r2SCAN meta-GGA gives La on a Hf site at the (110) twin boundary of monoclinic HfO2 (substituting on the most compressed Hf site, charge -1, one solute atom per 1.15 nm²) (remark: not checked against measurements; no finite-size charge correction) an E_seg relative to a substitutional site in bulk HfO2 (negative if bound) of -0.28 eV.

r²SCAN ΔSCF on r²SCAN+rVV10 geometries predicts that a C atom (in a molecule with no bond to the surface; bonded to O and 2 C; one of 2 alike) of intact adsorbed acetylacetone (enol) on hydroxylated α-Al2O3(0001) surface with 15.3 bridging OH groups per nm² (surface concentration Γ = 0.73 nm⁻²) (remark: not checked against measurements; less sure, as electrons probably drifted into a level that the hole pulls down) has a ΔBE of C 1s with respect to C bonded to O and 2 C in isolated acetylacetone (C-O 1.25 Å, C-C 1.43 to 1.50 Å) of -0.91 eV and a final-state (screening) part of the C 1s shift (relative to C bonded to O and 2 C in gaseous Hacac, C-O 1.25 Å, C-C 1.43 to 1.50 Å) of -0.95 eV.

LAK on r²SCAN geometries gives an O atom (bonded to 1 In and 3 Zn; 3.83 Å from the defect) at an O vacancy (charge 0; the missing O was bonded to 2 In and 2 Zn; nearest metals In at 1.5 Å, Zn at 2.0 Å, In at 2.5 Å, Zn at 2.5 Å and Zn at 3.3 Å) in amorphous In-Zn mixed oxide with a molar In-to-Zn ratio of 1:5 (remark: such values missed their lab check; a learned potential made the glass; includes a lasting rearrangement of the glass) a ¹⁷O quadrupolar coupling constant C_Q of -1.24 MHz.

r²SCAN on HSE06 geometries predicts that Ca on Al's site next to Sc on Al's site in wurtzite AlN [P63mc] (charge +1, spin 1, about Cs symmetry, nucleus: N with 4 Al at 1.86 to 1.91 Å, 2.79 Å from the atom with the most spin, mean of 2 alike) (remark: in a test radical the isotropic part was over 25% off the all-electron value) has an isotropic part of the nitrogen-14 hyperfine tensor of 2.71 MHz and a ¹⁴N anisotropic hyperfine constant b (A∥ = a + 2b) of 1.95 MHz.

transition-state theory on r²SCAN+rVV10 predicts that the ligand transfer F* + Zn(CH3)2 → CH3* + ZnF(CH3), which hands CH3 to a top La atom (originally bonded to 9 F) on LaF3(0001) (surface area of 1.33 nm² per cell) (remark: this method missed its lab check on barriers; a lower path may exist; the products lie above the transition state) has a log10 of the rate of passing over the activation barrier in s⁻¹ per available site, gas reactant at 1 Torr, 150 °C of -13.1, a log10 of the rate of passing over the activation barrier in s⁻¹ per available site, gas reactant at 1 Torr, 250 °C of -10.3, a log10 of the rate of passing over the activation barrier in s⁻¹ per available site, gas reactant at 1 Torr, 350 °C of -8.3, a lg(k/s⁻¹) at 150 °C, reactant already adsorbed of -9.7, a lg(k/s⁻¹) at 250 °C, reactant already adsorbed of -5.3 and a lg(k/s⁻¹) at 350 °C, reactant already adsorbed of -2.3.

r2SCAN meta-GGA gives an In atom (bonded to 4 O; 3.94 Å from the defect) at an O vacancy with one H 3.2 Å away (charge -1; as H on metal; the missing O was bonded to 4 In; the metals nearest to the vacant site are In at 1.8 Å, In at 1.8 Å, In at 2.4 Å, In at 3.8 Å and In at 3.8 Å) in amorphous In-Ga mixed oxide with a molar In-to-Ga ratio of 3:1 (remark: not checked against measurements; a learned potential made the glass; metals trap two of the electrons, and in HSE06 such forms are almost never as stable as charge +1; without the cell's charged background, about 0.2 eV higher per unit of positive charge; with the core hole its sign may differ) an initial-state In 1s core-level shift (CLS) from the mean In binding energy in the defect-free film of 0.38 eV and an initial-state ΔBE(In 1s) vs. the same atom without the defect of 0.18 eV.

HSE06 ΔSCF on r²SCAN geometries predicts that a Zn atom (neighbours O at 1.92, 1.96 and 1.99 Å; H at 1.65 Å; nearest metal Zn at 2.59 Å; 1.65 Å from the defect) at interstitial H (charge -1; as H on metal; nearest metals Zn at 1.6 Å, Zn at 1.7 Å, Ga at 2.5 Å, Zn at 2.5 Å and Ga at 3.0 Å) in amorphous mixed oxide of indium, gallium and zinc in the atomic proportions 2:1:3 (remark: not checked against measurements; a learned potential made the glass; usually not the lowest form at this charge; without the cell's charged background, about 0.2 eV higher per unit of positive charge) has a Zn 2p XPS binding energy shift vs. the mean over Zn atoms in the defect-free film of 0.28 eV.

ωB97M-V/SMD//B3LYP-D4 predicts that the aqueous cleavage of the Ta-O bond of TaO(OH)2-OTaO(OH)2 (a cluster model of Ta2O5) by water (4 further explicit waters, in pure water, hydrolysis) (remark: this method missed its lab check; includes the metal's uptake of water; the metal may hold too few waters; forms with a further bridge, which can be much lower, were left out) has a ΔE_el(separated reactants → reactant complex) of -169.5 kJ mol⁻¹, a ΔE‡ for Ta–O cleavage relative to separated reactants of -107.3 kJ mol⁻¹ and an electronic energy ΔE of the product complex referenced to the free reactants of -130.6 kJ mol⁻¹.

r2SCAN meta-GGA predicts that cleavage on the (10-10) plane of MoC [P-6m2] (WC-type structure, cut between atomic planes 1.68 Å apart, with C outermost on one side and Mo on the other) has an energy per unit area to pull the two half-crystals rigidly apart by 0.15 Å of 0.281 J/m², an energy per unit area to pull the two half-crystals rigidly apart by 0.3 Å of 0.935 J/m², an energy per unit area to pull the two half-crystals rigidly apart by 0.45 Å of 1.763 J/m², an energy per unit area to pull the two half-crystals rigidly apart by 0.53 Å of 2.224 J/m², an energy per unit area to pull the two half-crystals rigidly apart by 0.6 Å of 2.629 J/m² and an energy per unit area to pull the two half-crystals rigidly apart by 0.8 Å of 3.743 J/m².

PBEsol on HSE06 geometries predicts that the point defect Co_Hf in hafnon (HfSiO4) (charge -3, spin 1, about C2v symmetry, nucleus: Si with 4 O at 1.59 to 1.64 Å, 3.77 Å from the atom with the most spin, mean of 2 alike) has an atomic spin population (Voronoi partitioning) of 0.000 electrons.

DFT (PBEsol) gives calcium- and zirconium-codoped wurtzite GaN, with 16.7% and 16.7% of cation sites occupied, respectively ((0001)-oriented film at -2% biaxial strain, single Ga32Ca8Zr8N48 special quasirandom structure) (remark: not checked against measurements) a k_t² of 2.5 %.

HSE06 hybrid DFT predicts that Ti_Mg–Sc_Mg in MgO (ground-state structure at each charge state q) (remark: the pair may not be bound; not checked against measurements) has a defect relaxation volume in charge state +2 at E_F = E_VBM of 7.9 Å^3 and a relaxation volume for q = +2, E_F at the CBM of 28.5 Å^3.

RPBE//r²SCAN+rVV10 gives the reaction SiH2Cl* → SiH2* + Cl* (decomposition of an adsorbed fragment; the group's Cl moves to a surface Si atom that is three or more bonds from its site, and its Si atom bonds to a surface Si atom that is two bonds from its site) at the two atoms of one dimer (Ge-SiH2Cl and Ge-Cl) on otherwise uncovered silicon (001) surface with 2×1 periodicity (A = 2.36 nm² per surface cell) (remark: r2SCAN+rVV10 missed its lab check on barriers; a state with two lone dangling bonds may have a lower, spin-polarized form; the reference surface relaxed to a lower form) an energy barrier of 0.70 eV and a reverse reaction barrier of 0.98 eV.

ωB97M-V with measured sublimation enthalpies predicts that the reaction CoCp2(g) + 20/3 O3(g) → Co(s) + 10 CO2(g) + 5 H2(g) (remark: this method missed its lab check) has a Δ_rH(298 K) of -55.83 eV.

RPBE//rev-vdW-DF2 predicts that the dissociation of adsorbed H2O into adsorbed OH and H on Rh(211) with 1.7 preadsorbed Cp ligands per nm² (in-plane cell area 1.78 nm²) (remark: the search may have missed a lower arrangement of the layer; any barrier to entering the layer is left out) has an E_TS relative to the gas-phase reactant of 0.65 eV.

RPBE//r²SCAN+rVV10 predicts that the reaction F(g) → F(surface) on F/Ru(10-10) with 6.5 F atoms nm⁻² adsorbed on the originally clean surface (surface area of 0.92 nm² per cell) (remark: r2SCAN+rVV10 missed its lab check; its electronic state is in doubt; r2SCAN+rVV10's magnetism here may be an artefact) has a mean ΔE_rxn from zero up to this coverage of -3.90 eV.